mTASK run on PdCs2H2(001) in No. 58, 16.3 Å thick film finished: ionization potential = 2.30 eV
HSE run on AlGa5P4As2(010) in No. 8, 11.7 Å thick film finished: ionization potential = 5.72 eV
r²SCAN+rVV10 run on AlIn4Sb5(100) in No. 119, 9.1 Å thick film finished: ionization potential = 4.83 eV
HISS+SOC run on MoBaO4(100) in No. 11, 13.8 Å thick film finished: ionization potential = 7.86 eV
r²SCAN run on Mn2CdBr6, Se_Br defect in a sheet, 1 out of 24 finished: ionization potential = 6.15 eV
GGA-PBEsol run on Ge2Si(001) in No. 4, film thickness: 11.7 Å, termination: H finished: ionization potential = 4.93 eV
r²SCAN+rVV10+SOC run on InSbTe3 in No. 62, 2D sheet, 4-layer slab finished: ionization potential = 5.02 eV
rVV10 run on AlGaSeS in No. 164, 2D sheet, 2-layer slab finished: ionization potential = 6.32 eV
r²SCAN run on TlF in Pmmn, (010) surface, 13.3 Å film finished: ionization potential = 5.56 eV
HSE run on ScCuOS in P4/nmm, (100) surface, 10.8 Å film (remark: doubtful: the cells may differ in a second way, such as a distortion that only some of them made, so their differences needn't come from the stated change) finished: ionization potential = 4.70 eV
r²SCAN run on CaBa2S3(100) in No. 71, 6.4 Å thick film finished: ionization potential = 3.68 eV
HISS run on Sr2OTe(110) in No. 63, 12.2 Å thick film finished: ionization potential = 4.99 eV
r²SCAN run on Y2OBr2 in C2/m, sheet, 2 layers finished: ionization potential = 4.33 eV
r²SCAN run on ZnMgSe2(110) in No. 33, 10.7 Å thick film finished: ionization potential = 5.91 eV
r²SCAN+D4 run on Hg3STe2(100) in No. 44, 11.2 Å thick film finished: ionization potential = 5.25 eV
rVV10 run on CdI2-type VBr2 in No. 164, 2D sheet, 4-layer slab (remark: not the ground state) finished: ionization potential = 4.72 eV
DFT-LDA run on As2S2Se in No. 14, 2D sheet, 2-layer slab finished: ionization potential = 5.79 eV
r²SCAN run on NbAsO5(100) in No. 85, 9.9 Å thick film finished: ionization potential = 7.99 eV
HSE run on Li2Nb2Se3S in P3m1, (11-20) surface, 5.2 Å film finished: ionization potential = 4.93 eV
DFT-LDA run on La2GeI2 in No. 166, 2D sheet, 2-layer slab finished: ionization potential = 5.06 eV
r²SCAN run on SrRuPb2O6 in P21/c, (001) surface, 4.1 Å film finished: ionization potential = 4.45 eV
HSE run on ScBaTe3(001) in No. 12, 8.1 Å thick film finished: ionization potential = 5.00 eV
SOGGA run on AlIn2N2As(100) in No. 44, 5.5 Å thick film finished: ionization potential = 5.07 eV
HSE12s run on BiAg2SbSe4(110) in No. 74, 5.7 Å thick film finished: ionization potential = 5.07 eV
sX-LDA run on OsRb2O4(101) in No. 121, 10.2 Å thick film finished: ionization potential = 5.37 eV
r²SCAN+D3(BJ)-ATM run on GaBNP in C2/m, sheet, 5 layers finished: ionization potential = 5.54 eV
HSEsol run on TiCaF6(100) in No. 12, 8.2 Å thick film finished: ionization potential = 11.19 eV
HISS run on Cd5Se3Te2(100) in No. 119, 6.6 Å thick film finished: ionization potential = 6.09 eV
HSE run on NaP(001) in No. 19, 15.1 Å thick film finished: ionization potential = 2.83 eV
WC run on Ga2S3(010) in No. 8, 5.5 Å thick film finished: ionization potential = 5.36 eV
r²SCAN run on HfPbO3(010) in No. 11, 6.9 Å thick film finished: ionization potential = 5.72 eV
HISS run on Na3H2I(010) in No. 71, 9.4 Å thick film finished: ionization potential = 5.94 eV